V2MoPd (P4/mmm), (110) surface, 8.7 Å film / HSE / calculated band-gap energy 0.00 eV
Au1 Ca3 Ge2 In3 (#189) / GGA-PBEsol / lowest optical phonon frequency at Γ (imaginary shown as negative) 73.35 1/cm
Ge6 S3 Sn1 Te4 (#8), neutral V_Ge defect (3-fold site), 28-atom cell, from the pure elements / HSE (remark: doubtful: it includes the strain energy of another functional's geometry) / formation energy E_f 0.32 eV
Cd5 Hg3 Se6 Te2 (#1), As_Te defect (next to 2 Cd and 2 Hg), 1 in 4 / HSE / calculated largest energy gap near the Fermi level 0.380 eV / calculated ε(lowest unoccupied) − ε(highest occupied) 0.000 eV